compound, system, theory, remark, "stable defect charge at EF = 0, with EF measured from the VBM of bixbyite In2O3 [e]", charge state of lowest formation energy with EF at the CBM of In2O3 in the bixbyite structure [e]
O interstitial near the amorphous Al2O3/bixbyite In2O3(001) interface, "5.0 Å into the amorphous Al2O3 from interface 1, bonded to 2 Al + 1 O at charge 0, bonded to 3 Al at charge -2", HSE06, one site in one model; shallow levels aren't counted; its depth differs with its charge, 0.00, -2